Computed values

TlHgSbTe₃ (space group Cmc2₁, #36) by DFT-r2SCAN -> electronic part of the relative permittivity at the r²SCAN level 19.25
LiAg₃Bi₂O₆ (space group C2, #5) by DFT-r2SCAN -> electronic part of the relative permittivity at the r²SCAN level 6.42
K₂CuRhCl₆ (space group P4/mnc, #128) by DFT-r2SCAN -> electronic part of the relative permittivity at the r²SCAN level 6.93
hexagonal perovskite RbMgH₃ (space group P6₃/mmc, #194) by DFT-r2SCAN -> electronic part of the relative permittivity at the r²SCAN level 3.29